Calculated properties

CCSD(T)//ωB97X-D3(BJ) predicts that OH⁻ formation from ZrF₃(OH) by gas-phase DEA with loss of neutral ZrF₃ (remark: not checked against measurements) has a thermochemical threshold energy at 0 K of 3.81 eV.

r2SCAN + transition-state theory with a kT/h prefactor predicts that a Si dangling bond (backed by three Si) near the interface of SiO2 on Si(001) (0.7 Å into the Si from interface 2, total charge +1, reaction: Si-H + H in a bond of the channel → bare Si + H2) (remark: one path at one site in one model; the same calculation in HSE06 missed its lab check) has a log10 of the zero-point-corrected reverse rate per second (at 125 °C) of 8.1 and a log10 of the zero-point-corrected reverse rate per second (at 400 °C) of 10.3.

r2SCAN ΔSCF on HSE06 geometries predicts that a C atom (bonded to 1 O at 1.47 Å and 3 Si at 1.87 to 1.92 Å; 0.8 Å into the 4H-SiC from the interface at the C face (000-1) of 4H-SiC) in a stack of SiO2 on the polar faces of 4H-SiC (model 4) (remark: atoms' shifts narrowly missed their lab check; one small model of the interface) has a core-level C 1s binding-energy shift (relative to the mean line inside the 4H-SiC) of 1.77 eV.

r2SCAN (VASP) predicts that yttrium on a gallium site at a coherent twin boundary (CTB) on (111) in gallium phosphide (F4̄3m, No. 216) (rotational twin, defect charge q = 0) (remark: not checked against measurements) has a segregation energy (on the site nearest the fault plane, negative if bound) of -0.062 eV, a segregation energy (on the lowest site near the fault, negative if bound) of -0.128 eV and a change in the fault energy per 1% of sites (of the Ga sites, estimated for a dilute random solution) of -1.6 mJ/m².

harmonic transition-state theory on r2SCAN+rVV10//rev-vdW-DF2 gives the elementary step RhCl(PF₃)₂* → Rh(PF₃)₂* + Cl* on Si-covered Rh(111) with 10.2 preadsorbed Si atoms per nm² (A = 1.57 nm²) (remark: the same calculation in rev-vdW-DF2 missed its lab check on clean surfaces' barriers; no saddle, as the path falls straight to the products; the slab's lower magnetic state isn't used; may be too fast, as any rise to the separated fragments isn't counted) a log10 of the reaction probability per collision from the gas (300 °C) of 0.0.

PBE0-D3(BJ) on r2SCAN+rVV10 geometries gives the reaction Si-C + H2 → Si-H + H-C of one molecule with one Si-C bond in amorphous SiOCN with 11% H (modelled as Si40O40N18C10H14) (at one 1.83 Å bond picked as typical, with the attacked Si bonded to 1 O, 1 N and 2 C, and the leaving C to 4 Si at angles of 105°, 107° and 117° to the bond) (remark: the glass is a bond-switching model) a calculated gap of the cell at Γ (before the molecule comes) of 6.67 eV, a calculated gap of the cell at Γ (with the molecule beside it, before it reacts) of 6.73 eV, a calculated gap of the cell at Γ (at the transition state) of 6.08 eV and a calculated gap of the cell at Γ (in the product) of 6.75 eV.

DFT (r2SCAN) predicts that atomic Al(ads) on the Al/Rh-terminated (211) plane of CsCl-type RhAl (surface reconstruction not considered) (remark: not checked against measurements; this ideal face wouldn't be stable in equilibrium) has an effective formation energy (against the bulk, stoichiometric crystal at 300 °C) of 0.12 eV.

rev-vdW-DF2 gives Me-amd-covered Ru(101̄1) (0.93 nm² cell, Me-amd: N,N'-dimethylacetamidinate) (remark: not checked against measurements; a forced packing, past saturation) a mean formation energy per adsorbate (4.3 per nm², against CH4(g), NH3(g) and H2(g)) of 3.53 eV.

hybrid DFT (HSE06) predicts that N on O's site next to Si on Ga's site in InGaZnO4 (P2/m) (Ga and Zn ordered in rows, charge +1, spin 1/2, on the O site with 2 Ga and 2 Zn at a mean 2.03 Å, about C1 symmetry) has a net spin on all the Ga atoms of -0.01 electrons, a net spin on all the In atoms of 0.00 electrons, a net spin on all the N atoms of 0.83 electrons, a net spin on all the O atoms of 0.17 electrons, a net spin on all the Si atoms of 0.00 electrons and a net spin on all the Zn atoms of 0.01 electrons.

r2SCAN+rVV10 gives HNEtMe adsorbed on fluorinated monoclinic HfO2(-111), with 18.3 F per nm² (undissociated, 0.76 molecules/nm²) (remark: the surface is metastable, as it has a lower form; a bond of the surface opens) a net Bader charge on the adsorbate of 0.21 e and a vacuum level shift on adsorption of -1.71 eV.

DFT (r2SCAN) predicts that the Si vacancy at the Lomer dislocation in silicon (Fd3̄m, No. 227) (Burgers vector 1/2⟨110⟩, line along ⟨110⟩, glide plane (001), core structure: 5/7 ring, one defect per 15.4 Å of line) (remark: the crystal between the cell's cores is strongly sheared) has a distance of its best site from the core's centre (charge 0) of 4.0 Å.

r2SCAN+rVV10 predicts that SiMe3Cl adsorbed on Si0.5Ge0.5(100)-(2×1), with one Cl on each dimer atom (undissociated, 0.82 molecules/nm²) (remark: one random arrangement of the alloy) has a net Bader charge on the adsorbate of 0.01 e and a vacuum level shift on adsorption of -0.12 eV.

DFT (LDA) gives zinc blende GaN with Li on 4.17% of the cation sites and Zr on 8.33% of the cation sites (stress-free, one quasi-random Ga42Zr4Li2N48 cell) (remark: not checked against measurements) a lattice constant a of 4.500 Å.

transition-state theory on ωB97M-V//r2SCAN+rVV10 with a CCSD(T) cluster correction predicts that the etch step (*O)2SiF2 + HCl(g) → (*O)SiClF2 + *OH (HCl breaking the Si-O back bond; once the site has reacted with 1 HF) on amorphous SiO₂ surface bearing 4.1 OH per square nanometre (Si site with initial d(Si–F) = 1.57, 1.57 Å and d(Si–O) = 1.61, 1.61 Å, 1.45 nm² supercell) (remark: r2SCAN+rVV10 missed its lab check on barriers; one patch of a glass that a learned potential made; one site of one small amorphous model; the surface is metastable, as it has a lower form) has a log10 of the rate of crossing the barrier in s⁻¹ (from the gas at 1 Torr, per free site, 25 °C) of -19.4, a log10 of the rate of crossing the barrier in s⁻¹ (from the gas at 1 Torr, per free site, 250 °C) of -10.3, a log10 of the rate of crossing the barrier in s⁻¹ (from the gas at 1 Torr, per free site, 600 °C) of -5.5, a log10 of the rate constant of crossing the barrier in s⁻¹ (from the adsorbed state, 25 °C) of -15.5, a log10 of the rate constant of crossing the barrier in s⁻¹ (from the adsorbed state, 250 °C) of -3.8 and a log10 of the rate constant of crossing the barrier in s⁻¹ (from the adsorbed state, 600 °C) of 2.4.

rev-vdW-DF2 predicts that the phase change ZnCl₂ (solid) → ZnCl₂ (gas) (framework structure, space group I-42d, 2 formula units per primitive cell) (remark: this method missed its lab check on differences between like compounds; probably too high, as the crystal has no thermal expansion or disorder) has a sublimation entropy at 298 K and 1 bar of 165 J/(mol K).

DFT (r2SCAN) predicts that a Zn atom (bonded to 4 O at 1.87 to 2.17 Å) in a-In-Zn-O (cation ratio In:Zn = 1:1) (quenched sample no. 4, free of defects) (remark: such values missed their lab check; a learned potential made the glass; the sign means little, as η is near 1) has a quadrupole coupling C_Q of ⁶⁷Zn of 23.2 MHz and a field-gradient asymmetry η of 0.94.

optB88-vdW//rev-vdW-DF2 predicts that the dissociation of adsorbed BH₂Cl into adsorbed BH₂ and Cl on Mo(321) (remark: the same calculation in rev-vdW-DF2 missed its lab check) has an activation barrier from the adsorbed reactant of 0.04 eV and an energy of the transition state relative to the gas-phase reactant of -2.50 eV.

PBE0-D3(BJ)//ωB97X-D3(BJ) gives the gas-phase dissociative ionization e⁻ + BaCl → Ba⁺ + Cl + 2 e⁻ (remark: not checked against measurements) a thermochemical threshold energy at 0 K of 9.89 eV.

ωB97M-V//ωB97X-D3(BJ) gives gaseous BMe3(PH3) (name: trimethyl(phosphine)boron) (remark: not checked against measurements; the ion is at best metastable) an anion vertical detachment energy (the anion is in loosely held pieces) of 2.14 eV.

PBEsol + Boltzmann transport with a constant relaxation time gives Y₂MgCu₂ (P4/mbm, No. 127) (DFT-r2SCAN optimised crystal structure) (remark: the same calculation in r2SCAN missed its lab check on Hall coefficients for a constant mean free path; the mean Hall coefficient's sign depends on the scattering that is assumed) an ordinary weak-field Hall coefficient at 295 K (negative if electron-like) (field along a) of 0.684 ×10⁻¹⁰ m³/C, an ordinary weak-field Hall coefficient at 295 K (negative if electron-like) (field along c) of 0.808 ×10⁻¹⁰ m³/C and an ordinary weak-field Hall coefficient at 295 K (negative if electron-like) (averaged over directions) of 0.725 ×10⁻¹⁰ m³/C.

r2SCAN+rVV10 gives wurtzite AlN with Mg on 25% of the cation sites and Mo on 8.33% of the cation sites (stress-free, one quasi-random Al32Mg12Mo4N48 cell) an effective coordination number of Al of 3.8, a mean bond length of Al of 1.888 Å, an effective coordination number of Mo of 3.9, a mean bond length of Mo of 1.865 Å, an effective coordination number of Mg of 3.8 and a mean bond length of Mg of 2.049 Å.

DFT (r2SCAN) gives the C54 TiSi2(001) / 4 atomic planes of hcp Ru(0001) / C54 TiSi2(001) junction (listed from the bottom up, matched at 1:3:1 surface cells, strained by up to 1.4%, close-packed rows parallel, with a the shortest axis and c the longest) (remark: this method missed its lab check; an idealized interface) a work of adhesion (between the Ru and the upper TiSi2) of 4.92 J/m².

DFT (r2SCAN) predicts that a Ga atom (bonded to 4 O; 2.33 Å from the defect) at interstitial H (charge -1; as a hydroxyl; nearest metals Ga at 2.3 Å, In at 2.7 Å, In at 2.7 Å, Zn at 3.1 Å and In at 3.2 Å) in amorphous In-Ga-Zn oxide (In:Ga:Zn = 3:1:2) (remark: such values missed their lab check; a learned potential made the glass; metals trap two of the electrons, and in HSE06 such forms are almost never as stable as charge +1; includes a lasting rearrangement of the glass) has a quadrupole coupling C_Q of ⁷¹Ga of 16.6 MHz and a field-gradient asymmetry η of 0.55.

transition-state theory on r2SCAN+rVV10 gives a sulfur adatom on copper (111) (remark: this method missed its lab check on barriers; only a scale, as the barrier is under 3 kT) a rate per path of hopping in the easiest direction (400 °C) of 2.9e+11 s⁻¹.